Computed values

With r²SCAN+rVV10//rev-vdW-DF2, we obtain for the reaction CCH2OH* + O* → CCHOH* + OH* on Ru(0001) (remark: not checked against measurements) a reaction energy with each species adsorbed separately of 0.36 eV.

Calculations on the reaction O-H* + PH2(tBu) → O-PH(tBu)* + H2 (PH2(tBu) = (tert-butyl)phosphine) on a-Al2O3 (7.2 OH/nm²) (supercell area of 1.11 nm²) with optB88-vdW//r²SCAN+rVV10 (remark: not checked against measurements; one patch of a glass that a learned potential made; the slab has a lower form) yield a reaction energy before product desorption, relative to the separated reactants of -0.71 eV, a reaction energy from the separated reactants to the separated products of -0.63 eV and a desorption energy of the gaseous by-product of 0.08 eV.

With r²SCAN on r²SCAN+rVV10 geometries, we obtain for the reaction Hf-O + HCl → Hf-Cl + H-O of one molecule with one Hf-O bond in amorphous HfO2 network (average of 3 typical bonds) (remark: the same calculation in r2SCAN+rVV10 missed its lab check on reaction energies; a learned potential made the glass; the search is unsure in glasses with a metal; many such bonds gave no path; at some sites the attacked bond doesn't fully break; at some sites it includes a lasting rearrangement of the glass) a ΔE_rxn (vs. free molecule + empty glass, negative = favourable) of 2.08 eV.

Calculations on the reaction Si-H* + Mo(MeCp)(CO)2(NO) → Si-Mo(CO)2(NO)* + MeCpH (Mo(MeCp)(CO)2(NO) = dicarbonyl(methylcyclopentadienyl)(nitrosyl)molybdenum) on Si(100)-(2×1), with one H on each dimer atom (1.18 nm² cell) with optB88-vdW//r²SCAN+rVV10 (remark: not checked against measurements) yield a reaction energy before product desorption, relative to the separated reactants of 0.68 eV, a reaction energy from the separated reactants to the separated products of 1.57 eV and a desorption energy of the gaseous by-product of 0.89 eV.